InGaAl2P3As (space group Pm, no. 6); PET-OMat-S+D3(BJ) (machine-learned potential); formation energy -0.4 eV/atom
InGaAlP3(010) (space group Imm2, no. 44), 6.0 Å thick; HSE06@PBE; electron affinity 4.7 eV